Calculated properties

Calculations on an O atom (bonded to 1 In, 1 Ga and 1 Zn; 3.70 Å from the defect) at an O vacancy holding one H (charge +1; as H on metal; the missing O was bonded to 2 In and 1 Zn; nearest metals In at 2.1 Å, In at 2.1 Å, Zn at 2.3 Å, Ga at 2.9 Å and Zn at 3.1 Å) in non-crystalline InGaZnO$_4$ with r²SCAN (remark: not checked against measurements; a learned potential made the glass; the structure isn't a minimum in HSE06; without the cell's charged background, about 0.2 eV higher per unit of positive charge; with the core hole its sign may differ) yield an O 1s XPS binding energy shift (initial-state approximation) referenced to the mean of all O sites in the defect-free film of -0.80 eV and an initial-state O 1s core-level binding energy shift relative to the same atom in the defect-free structure of 0.08 eV.